With DFT (r2SCAN), we obtain for RbCr3Se3 (P63/m) a site-averaged Cr spin moment (incl. induced contributions) of 3.5 Bohr magnetons. With DFT (r2SCAN), we obtain for HfTiO4 (I41/a) (remark: elastically unstable) an elastic tensor component C11 of 414 GPa, an elastic tensor component C12 of 176 GPa, an elastic tensor component C13 of 120 GPa, an elastic tensor component C33 of 326 GPa, an elastic tensor component C44 of 35.4 GPa and an elastic tensor component C66 of -50.7 GPa. Calculations on CsLiCdF4 (P21/m) with r2SCAN shifted to the HSE06 gap yield a n_b(589 nm) of 1.51, a n (λ = 589 nm, E at 18° to a) of 1.51 and a principal refractive index at 589 nm (axis inclined 25° to c) of 1.52. With DFT (r2SCAN), we obtain for TbH2 (Fm-3m) a mean Bader charge on terbium atoms of 1.63 e and a mean Bader charge on hydrogen atoms of -0.81 e.